Calculated properties

α-ZrSi in Pnma was studied in PBEsol, where its density of states N(E) averaged over approximately E_F ± 0.2 eV equals 0.260 states/eV per atom. Within r2SCAN, the (1 0 0) intermetallic CaPt₂Ga₂ surface in P4/nmm (6.1 Å thick layer) is found to have a density of states N(E) averaged over approximately E_F ± 0.2 eV of 0.258 states/eV per atom. Within PBEsol, the (1 1 0) intermetallic Ti₂NbIn surface in P4/mmm (9.4 Å thick layer) is found to have a density of states N(E) averaged over approximately E_F ± 0.2 eV of 1.314 states/eV per atom. Within PBEsol, a (010) film of IrRhAl4 (about 7 Å thick (on the ordered crystal's own axes), with Co for the outermost Al) is found to have a density of states N(E) averaged over approximately E_F ± 0.2 eV of 1.066 states/eV per atom and a max. atomic spin moment m_s of 1.717 μ_B. Within LDA, the (1 0 0) intermetallic MgZn₂Al₂ surface in I4/mmm (5.8 Å thick layer) (remark: doubtful) is found to have a density of states N(E) averaged over approximately E_F ± 0.2 eV of 0.479 states/eV per atom. The (010) surface of Zr4Co in Ibam (12.6 Å film) was studied in HSE06, where its density of states N(E) averaged over approximately E_F ± 0.2 eV equals 0.732 states/eV per atom. The (10-10) surface of Ca3PdGa3Ge2 in P-62m (17.9 Å film) was studied in HISS, where its density of states N(E) averaged over approximately E_F ± 0.2 eV equals 0.355 states/eV per atom. Within r2SCAN+rVV10, the (1 1 0) intermetallic Y₅Ru₄Ni surface in P4/mmm (9.5 Å thick layer) (remark: doubtful) is found to have a density of states N(E) averaged over approximately E_F ± 0.2 eV of 0.880 states/eV per atom. the (11-20) intermetallic La₆Co₂Pd surface in P-31m (7.0 Å thick layer) was studied in PBEsol, where its density of states N(E) averaged over approximately E_F ± 0.2 eV equals 1.405 states/eV per atom. dihafnium nitride (Hf₂N) in Pnnm was studied in optB88-vdW, where its density of states N(E) averaged over approximately E_F ± 0.2 eV equals 0.444 states/eV per atom. the (10-10) intermetallic CaHgSn surface in P6₃mc (4.2 Å thick layer) was studied in r2SCAN+SOC, where its density of states N(E) averaged over approximately E_F ± 0.2 eV equals 0.432 states/eV per atom. Within SOGGA, the (1 0 0) surface of Rh₂Ge (rhodium germanide) in Pnma (10.8 Å thick layer) is found to have a density of states N(E) averaged over approximately E_F ± 0.2 eV of 0.893 states/eV per atom. the (1 0 0) intermetallic HfNb₂Ga₂ surface in P4/mbm (17.5 Å thick layer) was studied in r2SCAN+SOC, where its density of states N(E) averaged over approximately E_F ± 0.2 eV equals 0.800 states/eV per atom. The (11-20) surface of Sr2MgZn in R3m (4.7 Å film) was studied in WC, where its density of states N(E) averaged over approximately E_F ± 0.2 eV equals 0.770 states/eV per atom. Within HSE06, the (1 1 0) intermetallic V₅Pd surface in C2/m (11.4 Å thick layer) is found to have a density of states N(E) averaged over approximately E_F ± 0.2 eV of 0.583 states/eV per atom. the (1 0 0) intermetallic AgSnBi surface in I4mm (8.4 Å thick layer) was studied in HSE06 (remark: doubtful), where its density of states N(E) averaged over approximately E_F ± 0.2 eV equals 0.385 states/eV per atom.